First-principles data

PBE gives hexagonal LaMnNi4Sn (P63/mmc) a magnetization M of 0.53 μB per atom.
PBE gives tetragonal Fe2Co2N (P4/mmm) ((001)-plane biaxial strain: +0.8%) a magnetization M of 1.60 μB per atom.
revPBE gives tetragonal NiPd2Zn (P4/mmm) (remark: doubtful) a magnetization M of 0.18 μB per atom.
PBE predicts that tetragonal V3PtZn8 (P4/mmm) (remark: not the ground state; doubtful) has a magnetization M of 0.02 μB per atom.
PBE+U gives orthorhombic Ba2Co3AgO6 (Fmmm) a magnetization M of 0.00 μB per atom.
r2SCAN predicts that monoclinic RbK5Mn2O7 (Pc) has a magnetization M of 0.40 μB per atom.
PBE gives tetragonal EuNaInHg (P4/nmm) a magnetization M of 1.78 μB per atom.
PBEsol predicts that tetragonal MnNi2Sb (P4/mmm) (P4/mmm ordering, 67% unlike pairs) has a magnetization M of 0.73 μB per atom. As measured, MnNi2Sb (Fm-3m) has a saturation moment per atom of 0.825 μB.
rev-vdW-DF2 gives orthorhombic MnOF (Pnma) ((100)-plane biaxial strain: -0.5%) a magnetization M of 1.33 μB per atom.
AM05 gives orthorhombic HfMnGa2 (Cmmm) a magnetization M of 0.61 μB per atom.
PBE predicts that rhombohedral CoNi2Cu2 (R3m) ((0001)-plane biaxial strain: +1%) has a magnetization M of 0.52 μB per atom.
PBE+U predicts that trigonal LiMnTiF6 (P321) has a magnetization M of 0.44 μB per atom.
PBE predicts that tetragonal FeAg (P4/mmm) (at the lattice parameters of FePt) has a magnetization M of 1.39 μB per atom.
PBE+U gives monoclinic CoTeO2F2 (C2/c) a magnetization M of 0.00 μB per atom.
LDA predicts that tetragonal Fe3SeTe2 (P4mm) has a magnetization M of 0.97 μB per atom.
PBE gives tetragonal Mn2FeNi (P4/mmm) (-2.25% uniaxial deformation along [110]) a magnetization M of 1.90 μB per atom.